Calculated properties

| Compound | Symmetry | Case | Method | B_0 [GPa] | lab value |
|---|---|---|---|---|---|
| Hf2NbCN2 | P3m1, #156 | - | PET-OMAD-S (machine-learned potential) | 257 | - |
| In3NP2 | P3m1 | - | DFT-PBEsol | 77 | - |
| Mg3ZnO4 | I4/mmm | - | DFT-PBEsol | 166 | - |
| scheelite-type NaO4Re | - | - | PET-OMAD-S (machine-learned potential) | 28 | - |
| antifluorite Li2Te | Fm-3m | +1.2% uniaxial strain along [111] | DFT-PBEsol | 26 | - |
| α-Sn | - | pressure: 4 GPa | DFT-PBEsol | 61 | Sn (Fd-3m) at ambient pressure: bulk modulus 42.5 GPa (semiconducting form) |
| cubic BAs | F-43m, #216 | - | PET-OMAD-S (machine-learned potential) | 134 | bulk modulus 148 GPa (cubic) |
| Mo3Ag | Pm-3m, #221 | - | DFT-PBE | 223 | - |